{"compound": "In2Cu2Hf2Se5S", "space_group": "#6", "system": "-1.5% strain applied along the [100] axis", "method": "DFT (r2SCAN)", "volume [Å^3/atom]": 24}